First-principles data

Task: estimate the HSE06 result for KFeH₂P₂O₆ (space group P6₃mc, No. 186).
Answer: calculated band gap 3.75 eV

Q: What does r2SCAN give for FeRhIrGa (space group F-43m)?
A: The reflectivity (450 nm) is 58 %, the reflectivity (550 nm) is 57 %, the reflectivity (633 nm) is 53 % and the reflectivity (650 nm) is 52 %.